With r²SCAN+rVV10, we obtain for pyridine adsorbed on GaN(0001), with H on three in four of the top Ga atoms (coverage 0.95 per nm², intact) (remark: the slab has an unscreened polarization field; at best metastable, as a reacted form is lower in r2SCAN+rVV10; a bond of the surface opens) a shortest bond from adsorbate N to surface Ga of 2.06 Å and a largest change in C-C bond length on adsorption of -0.011 Å.